crystal, space group, system, method, remark, result
"hydroxylated (101) surface of α-cristobalite SiO2, 4.9 OH nm⁻², all single silanols", -, "reaction O-SiH2(NHtBu)* + O3 → O-SiH(NHtBu)(OOOH)* (oxidant's insertion; following O-H* + SiH2(NHtBu)2 → O-SiH2(NHtBu)* + tBuNH2; the grafted Si is bonded to one O of the surface), 1.63 nm² cell", RPBE//r2SCAN+rVV10, not checked against measurements, "adsorption energy prior to reaction, negative for binding 0.12 eV; reaction energy with the separated reactants as the zero of energy, to the product -2.88 eV; reaction energy at the most stable site found, from separated reactants to product -2.77 eV"
N_O defect in a-In-Zn-O (In/Zn = 1/2), -, "at an O site originally bonded to Zn at 1.94 Å, In at 2.17 Å, In at 2.17 Å, Zn at 2.32 Å", hybrid DFT (HSE06), "a learned potential made the glass; not checked against measurements, and a related check on crystals missed; a single hole may be bound too weakly; one site in one model; includes a lasting rearrangement of the glass", (1+/0) donor level below the conduction band 0.99 eV; (0/1−) acceptor level below the conduction band 0.34 eV; (1+/0) donor level above the valence band 1.10 eV; (0/1−) acceptor level above the valence band 1.75 eV
amorphous In-Zn-O with In:Zn = 5:1, -, "In atom (bonded to 4 O; to 5 O without the defect; 3.39 Å from the defect) at an O vacancy (charge +2; the missing O was bonded to 2 In and 1 Zn; nearest metals Zn at 2.1 Å, In at 2.5 Å, In at 2.5 Å, Zn at 2.6 Å and In at 3.4 Å)", HSE06 on r2SCAN geometries, "such values missed their lab check, which had only other elements; a learned potential made the glass; the sign means little, as η is near 1", ¹¹⁵In NMR quadrupolar coupling parameter C_Q 161 MHz
wurtzite GaN doped with 4.17% Fe on the cation sites, -, "stress-free, one quasi-random Ga46Fe2N48 cell", r2SCAN+rVV10, this method missed its lab check, high-frequency dielectric constant perpendicular to the c axis 5.57; ε_∞ parallel to c 5.74
perfect crystal of fluorite NiSi2, -, "pulled normal to (111) at 0 K with the lateral lattice held and no shear, in its smallest cell, which allows no slip, tension positive", RPBE, -, normal stress σ at a strain of 18% 19.1 GPa; normal stress σ at a strain of 21% 20.4 GPa; normal stress σ at a strain of 24% 21.6 GPa; normal stress σ at a strain of 27% 22.6 GPa; normal stress σ at a strain of 30% 23.2 GPa; normal stress σ at a strain of 33% 23.9 GPa
"hydroxylated monoclinic HfO2(-111), with 2.3 terminal OH and 2.3 bridging OH per nm²", -, "gain peak (mostly the O-H stretch of hydrogen-bonded OH bonded to three Hf) in the infrared difference spectrum (after less before, reacting groups only, field normal to the surface, 20 cm-1 line width) of the step O-H* + O-MoO2Cl* → (O)2MoO2* + HCl (earlier: MoO2Cl2 binds at O-H and loses Cl as HCl), 1.3 nm² cell", r2SCAN+rVV10, "not checked against measurements; other bonds also changed, which the equation doesn't show; the product may have lower forms", ΔI_IR gained per cell (equal-height single line) 45 km/mol
zinc-blende InP, F-43m, "Mg on In's site next to a vacancy of P, in its lowest form at each charge", hybrid DFT (HSE06), -, "ε(+2/0) − E_VBM at ΔV/V = -1.5% (hydrostatic) 0.361 eV; ε(+2/0) − E_VBM at ΔV/V = +1.5% (hydrostatic) 0.584 eV; E_v-referenced +2/0 charge-state transition energy at -2% biaxial strain in the (001) plane, most favourable orientation 0.226 eV; E_v-referenced +2/0 charge-state transition energy at +2% biaxial strain in the (001) plane, most favourable orientation 0.467 eV; defect level E(+2/0) − E_v in the most stable orientation, uniaxially stressed along [110] to -1% strain 0.367 eV; defect level E(+2/0) − E_v in the most stable orientation, uniaxially stressed along [110] to +1% strain 0.473 eV"
reaction Ru(acac)2(CO)2* + O* → Ru(CH3C(O)CHC(CH2)O)(acac)(CO)2* + OH* on Ru(10-15) precovered with 5.9 O per nm², -, "1.69 nm² cell, acac: acetylacetonate", rev-vdW-DF2, "this method missed its lab check on clean surfaces' barriers; the layer rearranges into a higher form than its reference, and a lower one may exist; the search may have missed a lower arrangement of the layer; the clean surface's cell may differ in width", "coverage-induced shift of the transition-state energy from its clean-surface value, both relative to the gas phase 2.34 eV"
gas-phase protolysis TiCpCl3 + HI → TiCl3I + CpH, -, -, transition-state theory with Eckart tunneling on ωB97M-V//ωB97X-D3(BJ), this method missed its lab check on rates, base-10 logarithm of the high-pressure-limit probability of reaction per collision at 100 °C -28.7; base-10 logarithm of the high-pressure-limit probability of reaction per collision at 200 °C -23.8; base-10 logarithm of the high-pressure-limit probability of reaction per collision at 300 °C -20.6; base-10 logarithm of the high-pressure-limit probability of reaction per collision at 400 °C -18.3
WN (tungsten mononitride), Pm-3m, "La solute, rich limits set by the pure elements or spontaneous vacancies, ignoring other compounds", DFT (r2SCAN), not checked against measurements; a lower resting form isn't counted; this route is in doubt, "Q_int (equilibrium, W-rich, from the most stable site) 5.78 eV; Q_int (equilibrium, N-rich, from the most stable site) 6.27 eV"
baddeleyite (zirconia), -, "silicon-yttrium pair (Si_Zr–Y_Zr), charge 0, spin 1/2, about C1 symmetry, nucleus: Zr with 7 O at 2.05 to 2.22 Å, 2.19 Å from the atom with the most spin", hybrid DFT (HSE06), "a lower, rearranged state exists", ∫(ρ↑ − ρ↓) dV over the atom's Voronoi cell -0.016 electrons; integrated s spin density inside the atomic PAW sphere -0.003 electrons; p-orbital spin population in the atom's PAW sphere -0.001 electrons; d-projected spin magnetization within the atom's PAW sphere -0.012 electrons
Cu (copper), Fm-3m, "adsorbed I* on the (111) facet, unreconstructed, with the B step (close-packed, with a triangular microfacet), on the vicinal (332) surface with terraces 11.7 Å wide, one I per 7.6 Å of step, with I at the step, in an fcc hollow, bonded to 2 Cu of the step's edge and 1 Cu of the terrace", DFT (PBEsol), converged only to about 0.04 eV, work function minus that of the bare surface -0.05 eV
the aqueous cleavage of the In-P bond of InCl2(H2O)-PH2 (a cluster model of InP) by acid hydrolysis with H3O⁺, -, "3 further explicit waters, etchant at 1 mol/L, hydrolysis", r2SCAN-D4/SMD//B3LYP-D4, this method missed its lab check; includes the metal's uptake of water; the metal may hold too few waters, "Gibbs energy of the first transition state relative to the separated reactants, 2 H transfers, 25 °C 51.9 kJ/mol"
"Si0.5Ge0.5(100), with OH on each dimer's Si and H on its Ge, on alternate sides of the row", -, "band of the umbrella of CH3 bonded to N (6 modes per cell) at the reacting site after the step O-H* + Hf(NMe2)4 → O-Hf(NMe2)3* + HNMe2, 1.2 nm² cell", r2SCAN+rVV10, one random arrangement of the alloy; the product may have lower forms, position of the band's lowest-lying mode in the harmonic approximation 1420 cm-1; harmonic frequency ω of the band's highest-frequency mode 1457 cm-1
"Mo(110) + 0.5 ML O (3-fold hollow, 2×1)", -, "one impact of a neutral 25 eV Ar atom, incident along the normal, aimed at a point 0.1 Å from the highest atom, which is O, on a line that passes 0.10 Å from O 1.1 Å above the top and 1.65 Å from Mo at the top, slab at 0 K, depths below the host's highest atom, negative above it", r2SCAN molecular dynamics, "one trajectory, not a mean", increase in potential energy at t = 376.6 fs 11.67 eV
migration of platinum in the plane of the coincidence interface between Cu(111) and the N-terminated (111) face of TiN, -, "matched at 4:3 surface cells, rotated by 30°, TiN strained by -2.4% and -2.4%", DFT (PBEsol), the same calculation in r2SCAN missed its lab check; an idealized interface, "segregation energy from the Cu lattice interior, most stable bulk site as reference (negative = stable segregation) -0.01 eV"